Task: estimate the r2SCAN meta-GGA result for orthorhombic zirconium titanium sulfide ZrTi3S8 (No. 65).
Answer: average volume per atom 21 Å3/atom